Computed values

evGW0 predicts that Ga₂S₃ [P-3m1] has a calculated band gap of 1.16 eV. When Ga2S3 (Cc) is measured, the band gap is 3.2 eV.
HSE06+D3 gives Ca(OH)Cl [P63mc] a calculated band gap of 7.05 eV.
HSE06 gives BaTb2O4 [Pnma] (remark: 4f levels left out) a calculated band gap of 4.73 eV.
HSE06 gives BaLaAlO₄ [P2₁2₁2₁] a calculated band gap of 6.08 eV.
HSE06 gives CuMgInTe₃ [C222₁] a calculated band gap of 1.46 eV.
HSE06 gives ordered Cd₀.₈Zn₀.₂Se [R3m] a calculated band gap of 1.54 eV.
DD-r2SCANH with spin-orbit coupling predicts that ZnAlPSe [Pmm2] has a calculated band gap of 2.41 eV.
r2SCAN+U gives CoSO4 [Cmcm] a calculated band gap of 3.64 eV.
r2SCAN gives post-spinel NaRu₂O₄ a calculated band gap of 0.00 eV.
HSE06 gives Au2ThF8 [P-1] a calculated band gap of 3.18 eV.
r2SCAN predicts that ZrSnO₃ [R-3] has a calculated band gap of 2.58 eV.
r2SCAN gives CsCuZrSe₃ [Cmcm] a calculated band gap of 0.53 eV.